Calculations on the (101) surface of LaCo2Ge2 in I4/mmm (11.4 Å film) with DFT-r2SCAN yield a vacuum work function of 4.51 eV.

With DFT-PBE, we obtain for FeMoAs2 (100) in Pmn2_1, no. 31 (8.4 Å thick film) a theoretical Eg of 0.00 eV.

Calculations on the (001) surface of Co2Cu2Al in I4/mmm (14.6 Å film) with PET-OMat-S (machine-learned potential) yield a surface energy σ of 1.61 J m-2.

In the lab, ZrO2 (monoclinic, P21/c) shows a mean surface energy of 2.9 J/m² (surface enthalpy, hydrated surface, averaged over facets, calorimetry on nanoparticles). With DFT-PBEsol, we obtain for zirconium dioxide (100) in Pca2_1, no. 29 (7.9 Å thick film) a surface energy σ of 1.36 J m-2.